Simulation summary

Formula  System  Method  Remark  Result
non-crystalline ZrO$_2$ layer over a non-crystalline Al$_2$O$_3$ underlayer  O vacancy (charge +2; 5.7 Å into the amorphous ZrO2 from the interface; nearest its centre are O at 0.8 Å, Zr at 1.8 Å and O at 2.0 Å) in a stack  PBEsol on HSE06 geometries  atoms' shifts narrowly missed their lab check; one small model of the interface; includes a wider rearrangement of the stack  initial-state O 1s binding energy shift due to the defect, for a single atom 0.8 Å from the defect centre 0.39 eV; initial-state Zr 3d binding energy shift due to the defect, for a single atom 1.8 Å from the defect centre 0.41 eV; initial-state O 1s binding energy shift due to the defect, for a single atom 2.0 Å from the defect centre 1.08 eV; initial-state Zr 3d binding energy shift due to the defect, for a single atom 2.2 Å from the defect centre -0.03 eV; initial-state Zr 3d binding energy shift due to the defect, for a single atom 2.4 Å from the defect centre 0.50 eV; initial-state O 1s binding energy shift due to the defect, for a single atom 2.6 Å from the defect centre 0.01 eV
Al$_2$O$_3$ on the cation-terminated In$_{0.5}$Ga$_{0.5}$As(001) surface  Ga dangling bond (backed by two As and one O) with Si in place of the Ga (charge 0; 0.2 Å into the In0.5Ga0.5As from the interface; nearest its centre are Si at 0.0 Å, O at 1.7 Å and As at 2.5 Å) in a stack  PBEsol on HSE06 geometries  atoms' shifts narrowly missed their lab check; one small model of the interface; the alloy is an ordered stand-in  initial-state O 1s binding energy shift due to the defect, for a single atom 1.7 Å from the defect centre 0.58 eV; initial-state As 3d binding energy shift due to the defect, for a single atom 2.5 Å from the defect centre 0.01 eV; initial-state As 3d binding energy shift due to the defect, for a single atom 2.7 Å from the defect centre 0.00 eV; initial-state Al 2p binding energy shift due to the defect, for a single atom 2.9 Å from the defect centre 0.26 eV; initial-state O 1s binding energy shift due to the defect, for a single atom 3.2 Å from the defect centre 0.11 eV; initial-state O 1s binding energy shift due to the defect, for a single atom 3.6 Å from the defect centre 0.08 eV